Simulation summary

At the HSE06-D3(BJ)//r2SCAN+rVV10 level, the reaction SiH4(g) → SiH3* + H* (dissociative adsorption) at the two atoms of one dimer (bare Si and bare Si) on Br-terminated Si(001)-(2×1) except at the reaction site (A = 2.36 nm² per surface cell) (remark: not checked against measurements) shows an adsorption energy before reaction (negative if bound) of -0.69 eV and a reaction energy (from the separated reactants to the product) of -2.49 eV.
At the RPBE level, a cluster of 2 Ru atoms on the clean Ta termination of θ-TaN(0001) (lowest-lying isomer found, unreacted with the support) (remark: the same calculation in r2SCAN+rVV10 missed its lab check) shows a binding energy per atom against isolated adatoms (positive if bound) of -0.23 eV, an energy to detach one atom as an isolated adatom of -0.46 eV, an energy per atom relative to the bulk metal of -0.32 eV and a binding energy per atom against free atoms (positive if bound) of 6.30 eV.
According to transition-state theory on rev-vdW-DF2//r2SCAN+rVV10, HfCl4 adsorbed on a full inhibitor layer of (dimethylamino)trimethylsilane (bound by SiMe3(NMe2) + H* → SiC3H9* + C2H7N; 2.7 per nm²), less one molecule per cell, on amorphous WO3 slab with a surface OH density of 4.1 per nm², modeling the native oxide on tungsten (1.46 nm² slab cell, gas phase at 10 Pa) (remark: not checked against measurements; one patch of a glass that a learned potential made; with estimated vibrations) has a log10 of the equilibrium fractional coverage by the intact molecule, ignoring reactions (250 °C) of -5.1.
At the r²SCAN level, missing oxygen atom in a low-density amorphous InGaZnO4 network of 5.24 g/cm³ (mean over O sites with In1Ga1Zn1 coordination) (remark: a learned potential made the glass; not checked against measurements) shows an energy relative to the average O site (charge +2) of 0.05 eV.
At the LC-ωPBE + transition-state theory with a kT/h prefactor level, dangling bond on a silicon atom with two nitrogen and one oxygen nearest neighbors, in the vicinity of the Si4O5N2/Si(001) interface (1.9 Å into the amorphous Si4O5N2 from interface 1, total charge 0, reaction: Si• + H2O → Si-OH + H) (remark: one path at one site in one model; an end point may not be fully relaxed; more than one step, with one saddle converged; not checked against measurements) shows a log10 of the zero-point-corrected reverse rate per second (at 125 °C) of 0.0 and a log10 of the zero-point-corrected reverse rate per second (at 400 °C) of 5.5.
According to r2SCAN-D4//PBE0-D3(BJ), the gas-phase reaction AlCl2(O2CH) → AlHCl2 + CO2 (remark: not checked against measurements) has a reaction enthalpy at 298 K of 174.0 kJ/mol.
At the HSE06 level, H_i in InAs (in the q = +1 charge state) shows a distance from H to As (the nearest As) of 1.53 Å, a distance from H to In (the nearest In) of 2.13 Å and a distance from H to In (the 2nd to 4th nearest In) of 3.33 Å.
According to r2SCAN on r2SCAN+rVV10 geometries, a free-standing ZrO2 slab (parent phase: polar orthorhombic Pca21, orientation: (001), cation layers: 6) (polar axis c, 1×2 cell, with 2 × (OH⁻ added on the positive face and H⁺ added on the negative face), doped with 1 Al for Zr and 1 interstitial H per 53 Å² cell, dopants in the outermost cation layer at the polarization's positive face) (remark: not checked against measurements; sensitive to the arrangement of H) has a change on doping in the vacuum-level step (polarization's positive face minus polarization's negative face) of -0.26 eV.
According to transition-state theory on r2SCAN+rVV10, the reaction Hf(NEtMe)4 → Hf(NEtMe)3* + NEtMe* (with further changes of bonds; Hf(NEtMe)4 = tetrakis(ethylmethylamido)hafnium) on m-ZrO2(-111) hydroxylated with 4.5 bridging OH nm⁻² (1.33 nm² slab cell, gas phase at 10 Pa) (remark: this method missed its lab check on sticking probabilities; a higher saddle may lie on the way; an upper limit; includes a rearrangement of the surface; no saddle was found; other bonds change too) has a log10 of the net rate per site in s⁻¹, ignoring competing reactions (150 °C) of 4.1, a log10 of the net rate per site in s⁻¹, ignoring competing reactions (250 °C) of 4.1, a log10 of the net rate per site in s⁻¹, ignoring competing reactions (350 °C) of 4.0 and a log10 of the net rate per site in s⁻¹, ignoring competing reactions (450 °C) of 4.0.
At the PBE0-D3(BJ)/SMD//B3LYP-D4 level, the aqueous cleavage of the Si-O bond of C8H24O4Si4 (SMILES C[Si]1(C)O[Si](C)(C)O[Si:1](C)(C)[O:2][Si](C)(C)O1, between its mapped atoms) by acid hydrolysis with H3O⁺ (with 3 extra explicit water molecules and 1 M etchant, via an associative route) (remark: this method missed its lab check; a structure keeps a stray imaginary mode; probably too high, as the hydronium must stay beside the bond) shows a Gibbs energy of the first transition state relative to the separated reactants (Si-O forms and H transfer, 25 °C) of 95.1 kJ/mol.
At the r2SCAN with HSE06 band edges + a hydrogenic model with r2SCAN's band mass level, Si_i in InN (at Δμ(Si) = -2.71 eV vs. the element) (remark: an unsure finite-size correction; a lower state may be missing; not checked against measurements) shows a formation energy with Fermi level at valence band top (charge +3) of 0.83 eV, a formation energy with Fermi level at valence band top (charge +2) of 1.47 eV, a formation energy with Fermi level at valence band top (charge +1) of 2.12 eV and a formation energy with Fermi level at valence band top (charge 0) of 2.79 eV.
At the ωB97M-V//ωB97X-D3(BJ) level, the gas-phase dissociative electron attachment e⁻ + Pt(OAc) → Pt⁻ + OAc (remark: not checked against measurements; unsure, as CCSD(T) disagrees) shows a thermochemical threshold energy at 0 K of 1.33 eV.